* fcc Cu Σ7(321)[1̄11] symmetric tilt GB with Si solute, substitutional at Cu site, 4.18 solute atoms/nm²: r2SCAN nearest-neighbour Si–Cu spacing (minimum) 2.29 Å, net Bader charge of the Si solute atom 0.19 e, additional expansion perpendicular to the boundary plane vs. the clean boundary -0.02 Å
* amorphous Ga-Zn-O with Ga:Zn = 1:1, O atom (bonded to 2 Ga and 2 Zn; 2.51 Å from the defect) at interstitial H (charge -1; as H on metal; nearest metals Zn at 1.7 Å, Ga at 1.8 Å, Zn at 2.6 Å, Ga at 2.7 Å and Zn at 2.7 Å): LAK on r2SCAN geometries (remark: such values missed their lab check; a learned potential made the glass; usually not the lowest form at this charge) C_Q (e²qQ/h) of ¹⁷O 3.14 MHz